Computed values

formula, case, theory, remark, E_segr vs interstitial solute in bulk CoSi (<0 = bound) [eV]
interstitial F at the coincidence interface of B20 CoSi(001) with bcc Ta(110), "6:15 surface-cell matching with a 1° twist, tantalum strained in plane by 2.7% and -3.2%, one interstitial solute per 1.15 nm² at its most stable site", DFT (r2SCAN), "not checked against measurements; an idealized interface, with no sites tried inside the Ta; r2SCAN probably overstates its magnetism; may not be fully relaxed; the host has moments that may be an artifact; the interface was relaxed in a higher electronic state", -4.80